Simulation summary

1. ZnWS4 in P2/c: DFT (PBEsol) lowest optical phonon at the zone centre (negative if imaginary) 30.69 cm⁻¹
2. TaIrNi2 in P4/mmm: DFT (PBEsol) lowest optical phonon at the zone centre (negative if imaginary) 122.5 cm⁻¹
3. PbSi4O9 in C2: MACE-MPA-0 (machine-learned potential) lowest optical phonon at the zone centre (negative if imaginary) 47.38 cm⁻¹
4. KAuCdS2 in P2/c: PET-MAD-S 1.6 (machine-learned potential) lowest optical phonon at the zone centre (negative if imaginary) 47.14 cm⁻¹
5. ZnSn2O5 in C2/c: rigid-ion Morse (force field) lowest optical phonon at the zone centre (negative if imaginary) -69.35 cm⁻¹
6. uranium borocarbide (UBC) in Cmcm: PET-OMat-S (machine-learned potential) lowest optical phonon at the zone centre (negative if imaginary) 117.8 cm⁻¹
7. Zr2PdZn in Fm-3m: DFT (PBEsol) lowest optical phonon at the zone centre (negative if imaginary) 78.72 cm⁻¹
8. LuAu2 in P6/mmm, under uniaxial strain of +1.2% in the [0001] direction: hybrid DFT (HSE06) lowest optical phonon at the zone centre (negative if imaginary) 47.10 cm⁻¹
9. LaSeH in P-6m2: WC lowest optical phonon at the zone centre (negative if imaginary) 151.1 cm⁻¹, onset of strong absorption (10 per μm) 2.857 eV, reflectance at 589 nm 28.91 %, refractive index at 589 nm 3.326, extinction coefficient at 589 nm 0.001, refractive index at 193 nm 1.826
10. LaNi2Ga in P63/mmc: hybrid DFT (HSE06) lowest optical phonon at the zone centre (negative if imaginary) 48.43 cm⁻¹
11. C4H12Cl2CoN20 in P4nc: DFT (PBEsol) lowest optical phonon at the zone centre (negative if imaginary) 54.37 cm⁻¹
12. Pd4CuIn in F-43m: DFT (PBEsol) lowest optical phonon at the zone centre (negative if imaginary) -75.31 cm⁻¹
13. AuCu3-type YPt3: DFT (PBEsol) lowest optical phonon at the zone centre (negative if imaginary) 124.2 cm⁻¹
14. NiAgPd2Sn2 in P3m1: MACE-MPA-0 (machine-learned potential) lowest optical phonon at the zone centre (negative if imaginary) 59.64 cm⁻¹
15. Ba2AgSbO6 in I4/m: DFT (PBEsol) lowest optical phonon at the zone centre (negative if imaginary) 95.44 cm⁻¹
16. TiSi in Cmmm: DFT (PBEsol) lowest optical phonon at the zone centre (negative if imaginary) 151.9 cm⁻¹